Calculated properties

aqueous [Co(C7H6N2)(OH)(H2O)3]⁺ ion, trigonal bipyramidal, quartet, ligand bound by 1 ring N, protonated at ring N; ligand, in any protonation state: benzimidazole | ωB97M-V/SMD//B3LYP-D4 with no outer waters | HOMO energy level (E_HOMO): -8.975 eV | energy of the lowest unoccupied molecular orbital (which may be diffuse): 0.570 eV | gas-to-solution transfer energy (continuum solvent model): -310.0 kJ mol⁻¹ | magnitude of the dipole moment with the center of mass as origin: 8.99 D
amorphous Si3N4 with 4.3 NH2 and 4.3 NH per nm², etch step (*N)3Si(NH2) + HCl(g) → (*N)2SiCl(NH2) + *NH (HCl breaking the Si-N back bond), Si site, starting Si-N bonds (Å): 1.73, 1.73, 1.79, 1.79, cell 1.16 nm² | rev-vdW-DF2//r2SCAN+rVV10 (remark: not checked against measurements; its edge-sharing tetrahedra may be unusually reactive; one patch of a glass that a learned potential made; one site of one small amorphous model; the surface is metastable, as it has a lower form) | reaction energy with the separated reactants as the zero of energy: 0.32 eV
amorphous SiO2 with 4.1 OH per nm², band of the symmetric Si-O stretch of O bonded to C and Si (mixed with the symmetric Si-O stretch of O bonded to two Si; motion of the slab's own bonds; one mode per cell) at the reacting site after the step O-H* + Si(nPr)(OMe)3 → O-Si(OMe)3* + C3H8, 1.5 nm² cell | r2SCAN+rVV10 (remark: one small patch, and a learned potential made the glass; the product may have lower forms; less sure, as it couples to atoms that were held) | share of the assigned vibration in the band: 43 %
NbSi2 in P6_222, No. 180, titanium diffusing by the vacancy mechanism, substituting for Nb, as a complex with a vacant Nb site | RPBE on r2SCAN geometries (remark: not checked against measurements; an upper bound; activation energies built on it missed their lab check) | migration energy along [001]: 4.52 eV | E_m (3D), upper bound: 4.81 eV | highest transition-state energy among the impurity hops, referenced to the ground-state impurity–vacancy complex: 3.97 eV
4H-SiC in P6_3mc, No. 186, pair made of a boron atom occupying a silicon lattice site and a sulfur atom occupying a carbon lattice site, 4H polytype, charge 0, spin 1/2, on the hexagonal site of C and the hexagonal site of Si, about Cs symmetry, nucleus: Si with 4 C at 1.88 to 1.89 Å, 3.1 Å from the atom with the most spin, mean of 2 alike | r2SCAN on HSE06 geometries (remark: the cell is far too small for this state; sensitive to the k-mesh) | N↑ − N↓ in the atom's Voronoi cell: 0.017 electrons
bare W(100), one impact of a neutral 25 eV He atom, incident along the normal, on a line that passes 1.86 Å from W at the top and 1.91 Å from W at the top, slab at 0 K, depths below the host's highest atom, negative above it | r2SCAN molecular dynamics (remark: one trajectory, not a mean) | depth of the incident particle at 12.3 fs: 0.90 angstrom | depth of the incident particle at 14.8 fs: 1.39 angstrom | depth of the incident particle at 38.7 fs: 6.99 angstrom | depth of the incident particle at 49.2 fs: 5.82 angstrom | depth of the incident particle at 91.6 fs: 2.33 angstrom | depth of the incident particle at 149.1 fs: 8.48 angstrom
Ge(100)-(2×1):H with one H per dimer Ge atom, recoil ejection of GeH from the surface, surface-normal impulse toward the vacuum on all of GeH, linked to the slab by 3 Ge–Ge bonds, its Ge located 1.45 Å below the uppermost atom, 1.28 nm² cell at 0 K | r²SCAN (remark: Bader's method divides the host's own bonds unreliably) | q(Ge) of the kicked atom (Bader partitioning, before recoil): 0.28 e | mean Bader charge ⟨q_Ge⟩ of its bonding partners before the recoil: 0.09 e
monoclinic HfO2, pair made of a tantalum atom occupying a hafnium lattice site and an interstitial hydrogen atom, total magnetic moment 1 μB for q = -1 and 2 μB for q = -2, metastable configuration at q = -1 | HSE (remark: the pair isn't bound at some charges) | ΔQ in the one-dimensional configuration coordinate diagram (-1/-2): 1.82 amu^½ Å | maximum ionic displacement between the -1 and -2 charge states: 0.15 angstrom
aqueous [Bi(C6H6O7)(H2O)5]⁺ ion, distorted dodecahedral, singlet, ligand bound by 1 alcohol OH and 2 carboxyl O, protonated at carboxyl O and coordinated alcohol O; ligand, in any protonation state: citrate | ωB97M-V/SMD//B3LYP-D4 with no outer waters | IAO charge on Bi: 1.80 e | q_IAO(cit): -1.32 e | mean IAO partial charge on the H₂O ligands: 0.11 e | partial charge on the most positive H atom from intrinsic atomic orbital analysis: 0.436 e
otherwise Cl-covered Ge(001)-2×1, reaction I* + H* → HI(g) (recombinative desorption) at the two atoms of one dimer (Ge-I and Sn-H), 2.56 nm² cell | RPBE//r2SCAN+rVV10 (remark: not checked against measurements) | reaction energy with products at infinite separation: 0.88 eV | ΔE(ads. products), pre-desorption reaction energy: 0.69 eV | desorption energy of the volatile product: 0.19 eV
reaction of [Bi(H2PO4)(H2O)7]²⁺ with H2PO4⁻ in water to give [Bi(H2PO4)2(H2O)4]⁺ and 3 H2O, ligand, in any protonation state: phosphate | LC-ωPBE-D3(BJ)/SMD//B3LYP-D4 with no outer waters (remark: the same calculation in ωB97M-V/SMD missed its lab check; the method's mean absolute error on like measurements is 10.4 log units) | log K for binding at 25 °C: 12.3
regular Si-O bond near the interface of an amorphous SiO2 film on β-Ga2O3(-201), 1.7 Å into the amorphous SiO2 from interface 1, total charge 0, reaction: Si-O + HF → Si-F + H-O | HSE (remark: one path at one site in one model; the bonds that change differ from those named; an end point may not be fully relaxed; the reactants have a lower arrangement; not checked against measurements) | reaction energy, ΔE: -1.03 eV
the reaction Si2H6* → 2 SiH3* on Ni/Si-terminated NiSi(111) precovered with 1.9 dmap per nm², 1.54 nm² cell, dmap: 1-dimethylamino-2-propoxide | r2SCAN+rVV10//rev-vdW-DF2 (remark: not checked against measurements; an adsorbed state may be short-lived; the layer has a lower arrangement that the search missed) | ΔE_rxn (species adsorbed separately): -1.63 eV
ZnO in P6_3mc, No. 186, Na interstitial at a perfect basal screw dislocation, Burgers vector 1/3⟨11-20⟩, line along ⟨11-20⟩, core structure: shuffle set, in the middle of a six-membered ring, one defect per 12.9 Å of line | HSE06 on r2SCAN geometries (remark: the same calculation in r2SCAN missed its lab check in Si) | defect–dislocation binding energy for q = +1, positive for attraction: 0.31 eV
gas-phase dissociative ionization e⁻ + TaCl4(Me-amd) → TaCl3(Me-amd)⁺ + Cl + 2 e⁻, Me-amd: N,N'-dimethylacetamidinato | PBE0-D3(BJ)//ωB97X-D3(BJ) (remark: not checked against measurements) | thermochemical threshold at 0 K: 9.79 eV
the reaction CO* → C* + O* on Al-terminated D023-ZrAl3(110) | rev-vdW-DF2 (remark: this method missed its lab check; no saddle was found on the path) | proposed-path barrier height above the adsorbed initial state: 0.36 eV | E_a,app along the proposed path (gas-phase reactant as reference): -0.73 eV
Si(100)-(2×1):F with one F per dimer Si atom, one impact of a neutral 35 eV Ar atom, normal incidence, aimed 0.1 Å from the highest atom (F), path passing 0.11 Å from F 1.5 Å above the top and 0.60 Å from Si at the top, slab at 0 K | r2SCAN molecular dynamics (remark: one trajectory, not a mean) | maximum depth d_max of Ar below the topmost host atom (negative above it): -1.05 angstrom | smallest projectile–F internuclear distance during the collision: 1.41 angstrom | smallest projectile–Si internuclear distance during the collision: 2.65 angstrom | maximum Si recoil energy in the slab: 14.11 eV | maximum F recoil energy in the slab: 16.62 eV
gaseous GaMe(SH), name: methyl(sulfanyl)gallium | binary-encounter-Bethe (BEB) theory on G0W0 levels//ωB97X-D3(BJ) (remark: this method missed its lab check) | maximum total electron-impact ionization cross section: 11.1 Å²
the second intermediate in the aqueous cleavage of the Si-O bond of Si(OH)3-OC(O)CH3 (a cluster model of deposited SiO2) by water (helped by H3PO4), 3 further explicit waters, etchant at 1 mol/L, associative path; at this point: adduct | B3LYP-D4/C-PCM | Si–O distance to the leaving group: 1.895 angstrom
MoP in P-6m2, No. 187, F at a vacancy trap on the P sublattice, F with 6 Mo and 1 P neighbors | r²SCAN | F vibrational energy ħω (lowest of three modes, frozen host lattice): 30 meV | ħω_2 of F in the frozen host (ω_1 ≤ ω_2 ≤ ω_3): 30 meV | energy of the highest of the three local vibrational modes of F in a frozen host lattice: 35 meV
amorphous In-Ga oxide (In:Ga = 1:5), O atom (neighbours Ga at 1.86 Å (which has 4 O), Ga at 1.92 Å (3 O), Ga at 1.98 Å (5 O); 2.4 Å from the defect) at an O vacancy (charge 0; the missing O was bonded to 1 In and 2 Ga; nearest metals In at 1.4 Å, Ga at 1.5 Å, Ga at 2.5 Å, In at 3.4 Å and Ga at 3.6 Å) | r2SCAN with a full core hole (remark: such values missed their lab check; a learned potential made the glass) | O K-edge NEXAFS onset shift referenced to the same atom without the defect: 0.06 eV | centre-of-gravity shift of the O K-edge absorption spectrum with respect to the same atom in the defect-free cell: -0.05 eV
InGaZnO4 in P2/m, Ga on Zn's site next to interstitial O, with its cations ordered, net spin 0 μB at charge +1 and 1 μB at charge 0, in a metastable form at charge +1 | HISS (remark: a lower electronic state was found; one charge is never the lowest (negative U); the pair isn't bound at some charges; one vibration describes it poorly; such values missed their lab check) | Huang–Rhys factor in charge state +1, starting from the geometry of charge state 0: 92 | effective phonon energy at charge +1, +1/0 configuration coordinate: 36 meV | effective phonon energy at charge 0, +1/0 configuration coordinate: 33 meV
the gas-phase dissociative electron attachment e⁻ + SnF4(OH2) → SnF4⁻ + H2O | CCSD(T)//ωB97X-D3(BJ) (remark: not checked against measurements) | thermochemical threshold at 0 K: -1.64 eV
β-ZrF4(100) decorated with a single ZrF4 unit, reaction Zr(PEt3)* + 4 F* → ZrF4(PEt3)(g) at the added Zr atom (originally bonded to 6 F), surface unit cell of 1.54 nm² | rev-vdW-DF2//r2SCAN+rVV10 (remark: not checked against measurements; a state may be metastable) | etch product desorption energy: 1.79 eV